Q: What does r²SCAN give for orthorhombic CoTa (space group Pnma)?
A: The mean atomic volume is 14.2 Å3/atom.

Q: What does r²SCAN give for Cs4NaHf3H2F19 (space group P21/m)?
A: The Cs 5p orbital occupancy per atom is 6.0, the occupied Cs 5p band center relative to the valence band maximum is -4.09 eV, the Hf 5d orbital occupancy per atom is 1.4, the occupied Hf 5d band center relative to the valence band maximum is -2.53 eV, the H 1s orbital occupancy per atom is 0.3 and the occupied H 1s band center relative to the valence band maximum is -5.61 eV.